second intermediate in the aqueous cleavage of the Si-N bond of Si(NH2)3-NHSi(CH3)3 (a cluster model of SiCN) by F⁻, 3 further explicit waters, etchant at 1 mol/L, associative path; at this point: adduct by B3LYP-D4/C-PCM → Si-N distance (bond to the leaving group) 2.028 Å, Si-F distance (new bond) 1.741 Å, angle between the new bond and the bond to the leaving group 179 degrees
gas-phase protonolysis TS for SiH3N(CH3)2 + HCOOH → SiH3OCHO + HN(CH3)2, singlet path by ωB97X-D3(BJ) → Si-N distance (breaking bond) 1.82 Å, Si-N Mayer bond order (breaking bond) 0.84, H-O distance (breaking bond) 1.25 Å, H-O Mayer bond order (breaking bond) 0.54, Si-O distance (forming bond) 2.51 Å, Si-O Mayer bond order (forming bond) 0.17
reactant complex of the gas-phase reaction Si(CH3)3(N(CH3)2) + Si(OH)(NH2)3 → Si(CH3)3(OSi(NH2)3) + HN(CH3)2, singlet; second reactant: a molecular model of a silanol on nitride; surface modeled: silicon nitride by ωB97X-D3(BJ) → Si-N distance (bond that the reaction breaks) 1.76 Å, Si-N Mayer bond order (bond that the reaction breaks) 0.94, H-O distance (bond that the reaction breaks) 0.99 Å, H-O Mayer bond order (bond that the reaction breaks) 0.89, Si-O distance (bond that the reaction forms) 3.71 Å, Si-O Mayer bond order (bond that the reaction forms) 0.00
the first transition state in the aqueous cleavage of the Si-N bond of Si(CH3)(NH2)2-NHSiH3 (a cluster model of SiCN) by F⁻, 3 further explicit waters, etchant at 1 mol/L, associative path; at this point: Si-F forms by B3LYP-D4/C-PCM → Si-N distance (bond to the leaving group) 1.742 Å, magnitude of the imaginary frequency 127 cm-1, Si-F distance (forming bond) 2.313 Å, angle between the forming bond and the bond to the leaving group 80 degrees